We ran GGA-PBEsol on InP and found that its calculated energy gap is 0.56 eV. When it is measured, the band gap is 1.41 eV (direct).